DFT results

Within RS-DDH, AgCuGa2O4 [P-6m2] (at 1.5 GPa) is found to have a theoretical Eg^dir of 3.309 eV.
Within rSCAN, MgPb3Sn2Se6 [P3m1] is found to have a theoretical Eg^dir of 0.299 eV.
Within DFT-HSE06, calcite-type zinc carbonate (at 3 GPa) is found to have a theoretical Eg^dir of 6.871 eV.
Within HSE03, Al5AsSb4 [R3m] (-2.4% biaxial strain in the (0001) plane) is found to have a theoretical Eg^dir of 1.026 eV.